Calculated properties

Task: estimate the transition-state theory on rev-vdW-DF2//r2SCAN+rVV10 result for the reaction [C6H17N2Si]* + HfCl4 → Cl* + [C6H17N2Si]HfCl3* at a full inhibitor layer of bis(dimethylamino)dimethylsilane (bound by SiMe2(NMe2)2 → SiC6H17N2* + ½ H2; 1.9 per nm²) on bare Ru(0001) (1.57 nm² cell, gas at 10 Pa) (remark: not checked against measurements; from a constrained structure, not a true saddle; the constraint may raise the top; with estimated vibrations).
Answer: log10 of the rate constant from the adsorbed state in s⁻¹ at 250 °C 2.7